Q: What does ensemble Monte Carlo (on r²SCAN's valleys corrected by HSE06) give for tetragonal PbSbO<sub>2</sub>Cl (I4mm, No. 107)?
A: The transient electron drift velocity averaged over the initial 50 nm at 100 kV/cm is 0.40 10⁷ cm/s and the electron v<sub>d</sub> (100 kV/cm) is 0.41 10⁷ cm/s.

Q: What does ensemble Monte Carlo (on r²SCAN's valleys corrected by HSE06, with an input set by hand) give for orthorhombic LiGaO<sub>2</sub> (lithium metagallate) (Pna2<sub>1</sub>, No. 33) (bands: hse06, direction: fastest, kelvin: 300, field: 100, length: 50, alpha: 0.93) (remark: with an input chosen by hand)?
A: The transient electron drift velocity averaged over the initial 50 nm at 100 kV/cm is 0.92 10⁷ cm/s and the Monte Carlo electron mobility along the field is 200 cm²/Vs.

Task: estimate the ensemble Monte Carlo (on r²SCAN's valleys corrected by HSE06) result for orthorhombic BaCuScSe<sub>3</sub> (Cmcm, No. 63).
Answer: transient electron drift velocity averaged over the initial 50 nm at 100 kV/cm 0.73 10⁷ cm/s and electron v<sub>d</sub> (100 kV/cm) 0.77 10⁷ cm/s

Task: estimate the ensemble Monte Carlo (on r²SCAN's valleys corrected by HSE06) result for trigonal MgZn<sub>4</sub>O<sub>5</sub> (P3m1, No. 156).
Answer: transient electron drift velocity averaged over the initial 50 nm at 100 kV/cm 1.28 10⁷ cm/s and electron v<sub>d</sub> (100 kV/cm) 1.35 10⁷ cm/s